Within DFT-LDA, manganese metal (P6_3/mmc) (15 GPa) is found to have a density of electronic states g(E) within roughly 0.2 eV on either side of the Fermi level of 1.286 states/eV per atom.
Within DFT (PBEsol), CoPtNiSi3 (Pmm2) (-0.5% biaxial strain in the (100) plane) is found to have a density of electronic states g(E) within roughly 0.2 eV on either side of the Fermi level of 0.551 states/eV per atom, an E(ε) − E(0) of 0.232 meV per atom and a ⟨σ∥⟩ (tension positive) of -0.472 GPa.